hexagonal sodium gallate [No. 194] by r²SCAN => calculated density 4.214 g cm⁻³, average distance from each atom to its closest neighbor 2.038 Å, cell parameter a 3.019 Å, c-axis lattice parameter 12.45 Å, average distance from the Na site to its 2 nearest neighbors 2.092 Å [experimental value: NaGaO2 (β-NaFeO2 type, Pna21): density = 3.91 g/cm³]